low-cristobalite SiO2(101) (single-silanol coverage: 4.9 nm⁻²), band of the bend of CH bonded to two C (the 4th highest in wavenumber of 8 such; 2 modes per cell) at the reacting site after the step O-H* + SiPh(OMe)3 → O-SiPh(OMe)2* + MeOH, computational cell 1.6 nm² in area / r²SCAN+rVV10 (remark: such values missed their lab check in r2SCAN+rVV10; the product may have lower forms) / harmonic band position averaged over modes with intensities as weights 1016 1/cm / harmonic frequency ω of the deuterated analog (D for H) 837 1/cm
bare Ir(111), band of the antisymmetric deformation of CH3 bonded to N (mixed with the umbrella of CH3 bonded to N; the higher in wavenumber of 2 such; 16 modes per cell) at the reacting site after the step Ti(NMe2)4 → Ti(NMe2)3* + NMe2*, 1.0 nm² cell / r²SCAN+rVV10 (remark: such values missed their lab check in r2SCAN+rVV10; the product may have lower forms) / harmonic band position averaged over modes with intensities as weights 1473 1/cm / harmonic frequency ω of the deuterated analog (D for H) 1059 1/cm
bare Ru(0001), band of the symmetric N-C stretch of CH3 bonded to N (one mode per cell) at the reacting site before the step SiMe3* → SiMe2* + Me* (earlier: SiMe3(NMe2) dissociates at its bond to NMe2), 1.0 nm² cell / GGA-PBEsol (remark: such values missed their lab check in r2SCAN+rVV10) / harmonic normal-mode frequency 928 1/cm
Mo(110) with no preadsorbed species, band of the antisymmetric Mo-O stretch of O bonded to C and three Mo (mixed with the skeletal bend at Mo bonded to 10 Mo and O; one mode per cell) at the reacting site before the step OMe* + H* → MeOH (earlier: MeOH dissociates at a bond to H), computational cell 1.1 nm² in area / GGA-PBEsol (remark: such values missed their lab check in r2SCAN+rVV10) / harmonic normal-mode frequency 333 1/cm
hydroxyl-terminated α-Al2O3(0001) (15.3 μ-OH/nm²), band of the bend of OH bonded to two Al and Ru (mixed with the bend of OH bonded to two Al; the 3rd highest in wavenumber of 3 such; 2 modes per cell) at the reacting site after the step O-H* + RuCp2 → O-Ru(C5H5)* + CpH, computational cell 1.4 nm² in area / rev-vdW-DF2 (remark: such values missed their lab check in r2SCAN+rVV10; the product may have lower forms) / harmonic band position averaged over modes with intensities as weights 859 1/cm
Ge(110) surface with all other sites capped by H, band of the antisymmetric stretch of H bonded to B and Ge (one mode per cell) at the reacting site after the step B2H6(g) → BH3* + BH3(g) (at two bonded surface atoms (bare Ge and bare Ge)), computational cell 1.4 nm² in area / r²SCAN+rVV10 (remark: the product may have lower forms) / harmonic normal-mode frequency 1393 1/cm / harmonic frequency ω of the deuterated analog (D for H) 990 1/cm
amorphous InGaZnO4 surface model (OH coverage = 6.9 nm⁻²), band of the antisymmetric Zr-O stretch of OH bonded to In and Zr (mixed with the bend of OH bonded to In and Zr; one mode per cell) at the reacting site after the step O-ZrCl3* + H2O → O-ZrCl2(OH)* + HCl (earlier: ZrCl4 binds at O-H and loses Cl as HCl), computational cell 1.2 nm² in area / r²SCAN+rVV10 (remark: such values missed their lab check in r2SCAN+rVV10; one small patch, and a learned potential made the glass; other bonds also changed, which the equation doesn't show; the product may have lower forms) / harmonic normal-mode frequency 449 1/cm
OH-covered monoclinic HfO2(-111) (2.3 terminal OH nm⁻², 2.3 bridging OH nm⁻²), band of the bend of OH bonded to Hf (one mode per cell) at the reacting site before the step O-H* + SiCl4 → O-SiCl3* + HCl, computational cell 1.3 nm² in area / GGA-PBEsol (remark: such values missed their lab check in r2SCAN+rVV10) / harmonic normal-mode frequency 689 1/cm
4H-SiC, pair made of a substitutional magnesium impurity at the silicon site and a substitutional titanium impurity at the silicon site, 4H polytype, charge -2, C1 symmetry, local vibrational mode: the highest of 5, mostly of atoms other than the defect's Mg / r²SCAN (remark: may lie within the host's longitudinal optical band) / mode frequency (harmonic) 970 1/cm
wurtzite GaN, pair made of a substitutional iron impurity at the gallium site and beryllium at an interstitial site, charge 0, Cs symmetry, local vibrational mode: the highest of 4 found about its light atoms / HSE06 at r²SCAN's lattice / mode frequency (harmonic) 1004 1/cm
otherwise H-covered Si(111), band of the B-H stretch of BH3 bonded to Si (the lower in wavenumber of 2 such; one mode per cell) at the reacting site after the step B2H6(g) → BH3* + BH3(g) (at two neighbouring top atoms (bare Si and bare Si)), 1.2 nm² cell / rev-vdW-DF2 (remark: the product may have lower forms) / harmonic normal-mode frequency 2177 1/cm
β-Si3N4(0001) surface terminated with 6.0 OH and 6.0 NH per nm², band of the bend of NH bonded to two Si (the higher in wavenumber of 2 such; one mode per cell) at the reacting site before the step O-H* + Hf(NMe2)4 → O-Hf(NMe2)3* + HNMe2, computational cell 1.5 nm² in area / r²SCAN+rVV10 (remark: such values missed their lab check in r2SCAN+rVV10) / harmonic normal-mode frequency 1194 1/cm / harmonic frequency ω of the deuterated analog (D for H) 1001 1/cm
AlN(10-10), with one OH on each top Al and one H on each top N, band of the antisymmetric Mo-O stretch of O bonded to Mo (mixed with the bend of NH bonded to three Al; one mode per cell) at the reacting site after the step O-H* + MoO2Cl2 → O-MoO2Cl* + HCl, 0.9 nm² cell / GGA-PBEsol (remark: the product may have lower forms) / harmonic normal-mode frequency 948 1/cm
zinc-blende GaAs (F-43m, cubic), pair made of a substitutional oxygen impurity at the arsenic site and a substitutional zinc impurity at the gallium site, charge 0, C3v symmetry, local vibrational mode: the 2nd highest of 2 / r²SCAN (remark: may lie within the host's longitudinal optical band) / mode frequency (harmonic) 290 1/cm / harmonic mode frequency ω (64-site supercell, Brillouin zone sampled at one point) 287 1/cm